Computed values

interstitial O near the interface of amorphous Hf0.5Zr0.5O2 on amorphous SiO2, 5.8 Å into the amorphous Hf0.5Zr0.5O2 from interface 2, bonded to 2 O at charge +2, bonded to 1 Hf + 2 Zr at charge -2 | DFT-HSE06 (remark: one site in one model; its depth differs with its charge; this method missed its lab check) | 17O isotropic hyperfine interaction at the main spin-bearing atom, charge state -1 -58.8 MHz
O_i near the m-HfO2(001)/a-SiO2 interface, depth 5.2 Å in amorphous SiO2 measured from interface 2, bonds to 1 O and 2 Si in the +1 charge state and to 2 Si in the -2 state | DFT-HSE06 (remark: one site in one model; this method missed its lab check) | 17O isotropic hyperfine interaction at the main spin-bearing atom, charge state +1 -46.6 MHz
an O vacancy with added F near the interface of amorphous ZrO2 on amorphous Al2O3, 0.1 Å into the amorphous Al2O3 from interface 1 | DFT-HSE06 (remark: one site in one model; this method missed its lab check) | 17O isotropic hyperfine interaction at the main spin-bearing atom, charge state +2 -55.7 MHz
interstitial oxygen near the interface between SiO2 and Si(110), depth 5.7 Å in a-SiO2 from interface 2, q = 0: 1 H and 1 O neighbours, q = -2: 1 H and 1 Si neighbours | DFT-HSE06 (remark: one site in one model; the defect moves or rebonds away from this site; this method missed its lab check) | 17O isotropic hyperfine interaction at the main spin-bearing atom, charge state -1 -41.1 MHz